Calculated properties

| crystal | symmetry | case | functional | remark | formation energy [eV] |
|---|---|---|---|---|---|
| Co5NiSe8 | I-4m2 | neutral Se monovacancy (VSe) (next to 4 Co), 28-atom cell, μi = μi(pure element) | N12 | doubtful: it includes the strain energy of another functional's geometry | 2.90 |
| TiNi2Si2 | I4/mmm | neutral Ti-on-Si antisite, 25-atom cell, from the pure elements | r2SCAN+rVV10 | doubtful: it includes the strain energy of another functional's geometry | 2.33 |
| MgIr2 | P63/mmc | neutral Ir vacancy (6-fold site), 36-atom cell, Ir-rich | DFT-HSE06 | doubtful: it includes the strain energy of another functional's geometry | 2.69 |
| Sn2GeSi | Ama2 | neutral Ge self-interstitial (Ge_{i}), 32-atom cell, μi = μi(pure element) | DFT-HSE06 | doubtful: it includes the strain energy of another functional's geometry | 2.05 |